Calculated properties

Compound, System, Theory, Remark, "Theoretical intrinsic coercivity from the steepest slope of the polarization-reversal path, forward [MV/cm]", "Intrinsic coercive field from the maximum slope of the switching path, backward [MV/cm]"
wurtzite AlN with Zn on 16.7% of the cation sites and Hf on 16.7% of the cation sites, "(0001) film at -2% biaxial strain, one quasi-random Al32Zn8Hf8N48 cell, uniform polarization reversal through the layered hexagonal structure", DFT-LDA, the same calculation in r2SCAN+rVV10 missed its lab check; real films switch at far lower fields, 35.4, 35.6
"wurtzite AlN alloyed with Ga and La at 16.7% and 16.7% of the cation sites, respectively", "stress-free, one quasi-random Al32Ga8La8N48 cell, uniform polarization reversal through the layered hexagonal structure", r2SCAN meta-GGA, the same calculation in r2SCAN+rVV10 missed its lab check; real films switch at far lower fields, 42.1, 38.3
HfO2 (Pca2₁) doped with Ti at 6.25% of the cation sublattice, "(001) film at 0% biaxial strain, one quasi-random Hf30Ti2O64 cell, uniform polarization reversal with the polar and spacer layers swapping roles", r2SCAN meta-GGA, the same calculation in r2SCAN+rVV10 missed its lab check; real films switch at far lower fields, 25.0, 22.5
polar orthorhombic HfO2 (No. 29) with 3.12% of the anions replaced by N and 1.56% of the O sites vacant to balance charge, "(111) film at +2% biaxial strain, Hf32O61N2 cell, uniform polarization reversal with oxygen crossing the cation planes, through Pbcm", DFT-LDA, the same calculation in r2SCAN+rVV10 missed its lab check; real films switch at far lower fields, 23.7, 19.6
polar Pca2₁ ZrO2 with cation-site fractions of 3.12% Sr and 3.12% Mo, "stress-free, one quasi-random Zr30SrMoO64 cell, uniform polarization reversal through the tetragonal structure", r2SCAN meta-GGA, the same calculation in r2SCAN+rVV10 missed its lab check; real films switch at far lower fields, 6.8, 6.3
polar Pca2₁ phase of Hf0.5Zr0.5O2 with 12.5 cat.% Sc and compensating vacancies on 3.12% of O sites, "(001) film at 0% biaxial strain, one quasi-random Hf14Zr14Sc4O62 cell, uniform polarization reversal through the tetragonal structure", r²SCAN+rVV10, this method missed its lab check; real films switch at far lower fields, 5.8, 5.3
polar Pca2₁ phase of HfO2 with 6.25 cat.% Sc and compensating vacancies on 1.56% of O sites, "(001) film at +1% biaxial strain, one quasi-random Hf30Sc2O63 cell, uniform polarization reversal with oxygen crossing the cation planes, through Pbcm", r2SCAN meta-GGA, the same calculation in r2SCAN+rVV10 missed its lab check; real films switch at far lower fields, 18.9, 18.8
polar Pca2₁ ZrO2 with cation-site fractions of 3.12% Si and 3.12% Ti, "stress-free, one quasi-random Zr30SiTiO64 cell, uniform polarization reversal with the polar and spacer layers swapping roles", r²SCAN+rVV10, this method missed its lab check; the polar phase is strongly distorted; the path passes a structure below both polar states; real films switch at far lower fields, 3.5, 3.7
HfO2 (Pca2₁) doped with Ti at 12.5% of the cation sublattice, "(001) film at -2% biaxial strain, one quasi-random Hf28Ti4O64 cell, uniform polarization reversal with oxygen crossing the cation planes, through Pbcm", r²SCAN+rVV10, this method missed its lab check; real films switch at far lower fields, 15.5, 15.1
polar orthorhombic (Pca21) Hf0.5Zr0.5O2 with Ce on 12.5% of the cation sites, "(001) film at -2% biaxial strain, one quasi-random Hf14Zr14Ce4O64 cell, uniform polarization reversal with the polar and spacer layers swapping roles", r²SCAN+rVV10, this method missed its lab check; real films switch at far lower fields, 10.7, 9.1
wurtzite GaN with Zn on 16.7% of the cation sites and Ti on 16.7% of the cation sites, "(0001) film at 0% biaxial strain, one quasi-random Ga32Zn8Ti8N48 cell, uniform polarization reversal through the layered hexagonal structure", DFT-LDA, the same calculation in r2SCAN+rVV10 missed its lab check; real films switch at far lower fields, 32.2, 31.9
polar orthorhombic (Pca21) ZrO2 with La on 9.38% of the cation sites and V on 9.38% of the cation sites, "stress-free, one quasi-random Zr26La3V3O64 cell, uniform polarization reversal with the polar and spacer layers swapping roles", DFT (PBEsol), the same calculation in r2SCAN+rVV10 missed its lab check; the polar phase is strongly distorted; real films switch at far lower fields, 4.7, 5.4
polar Pca2₁ phase of ZrO2 with 6.25 cat.% La and F on 3.12% of anion sites, "stress-free, one quasi-random Zr30La2O62F2 cell, uniform polarization reversal with the polar and spacer layers swapping roles", r²SCAN+rVV10, this method missed its lab check; real films switch at far lower fields, 8.4, 4.8
polar Pca2₁ HfO2 with cation-site fractions of 12.5% Sc and 6.25% Mo, "stress-free, one quasi-random Hf26Sc4Mo2O64 cell, uniform polarization reversal with oxygen crossing the cation planes, through Pbcm", r²SCAN+rVV10, this method missed its lab check; real films switch at far lower fields, 18.4, 18.4
polar Pca2₁ ZrO2 with cation-site fractions of 3.12% Mg and 6.25% Ta, "stress-free, one quasi-random Zr29Ta2MgO64 cell, uniform polarization reversal with the polar and spacer layers swapping roles", r²SCAN+rVV10, this method missed its lab check; another path to the same state is lower; real films switch at far lower fields, 12.5, 13.4
polar Pca2₁ phase of Hf0.5Zr0.5O2 with 6.25 cat.% Sr and compensating vacancies on 3.12% of O sites, "(111) film at 0% biaxial strain, one quasi-random Hf15Zr15Sr2O62 cell, uniform polarization reversal with oxygen crossing the cation planes, through Pbcm", DFT (PBEsol), the same calculation in r2SCAN+rVV10 missed its lab check; real films switch at far lower fields, 17.9, 17.4
polar Pca2₁ Hf0.5Zr0.5O2 with cation-site fractions of 6.25% Ge and 6.25% Ti, "stress-free, one quasi-random Hf14Zr14Ge2Ti2O64 cell, uniform polarization reversal with oxygen crossing the cation planes, through Pbcm", DFT (PBEsol), the same calculation in r2SCAN+rVV10 missed its lab check; real films switch at far lower fields, 16.1, 15.8
polar orthorhombic (Pca21) Hf0.5Zr0.5O2 with Al on 3.12% of the cation sites and P on 3.12% of the cation sites, "stress-free, one quasi-random Hf15Zr15AlPO64 cell, uniform polarization reversal through the tetragonal structure", r²SCAN+rVV10, this method missed its lab check; the tetragonal structure is distorted; real films switch at far lower fields, 43.6, 18.2
polar Pca2₁ phase of HfO2 with 6.25 cat.% Gd and compensating vacancies on 1.56% of O sites, "(001) film at -1% biaxial strain, one quasi-random Hf30Gd2O63 cell, uniform polarization reversal with the polar and spacer layers swapping roles", r²SCAN+rVV10, this method missed its lab check; real films switch at far lower fields, 15.0, 10.1
polar Pca2₁ HfO2 with cation-site fractions of 6.25% Y and 3.12% W, "stress-free, one quasi-random Hf29Y2WO64 cell, uniform polarization reversal with oxygen crossing the cation planes, through Pbcm", DFT (PBEsol), the same calculation in r2SCAN+rVV10 missed its lab check; real films switch at far lower fields, 18.7, 18.7
wurtzite Zn0.67Mg0.33O with La on 4.17% of the cation sites and compensating vacancies on 2.08% of the cation sites, "stress-free, one quasi-random Zn29Mg16La2O48 cell, uniform polarization reversal through the layered hexagonal structure", r2SCAN meta-GGA, the same calculation in r2SCAN+rVV10 missed its lab check; real films switch at far lower fields, 10.6, 10.6
"wurtzite GaN alloyed with Li and Si at 8.33% and 16.7% of the cation sites, respectively", "stress-free, one quasi-random Ga36Si8Li4N48 cell, uniform polarization reversal through the layered hexagonal structure", DFT (PBEsol), the same calculation in r2SCAN+rVV10 missed its lab check; real films switch at far lower fields, 45.1, 44.5
polar Pca2₁ phase of ZrO2 with 6.25 cat.% La and compensating vacancies on 1.56% of O sites, "(111) film at -1% biaxial strain, one quasi-random Zr30La2O63 cell, uniform polarization reversal with the polar and spacer layers swapping roles", r2SCAN meta-GGA, the same calculation in r2SCAN+rVV10 missed its lab check; real films switch at far lower fields, 6.2, 3.1